DFT results

formula, space group, system, theory, DOS within ~0.4 eV of EF [states/eV per atom]
GaNb₅Sb₂, "C2/c, monoclinic", "neutral Nb-on-Sb antisite defect, supercell of 32 atoms", r²SCAN+SOC, 0.599
Sn₂Pd₄CaSr, "P-6m2, hexagonal", -, WC, 0.488
GaAuZr₄, "P4/mcc, tetragonal", "neutral Ga monovacancy, supercell of 24 atoms", PBEsol, 1.173
Ta2NiRh3, C2, -, LDA, 1.006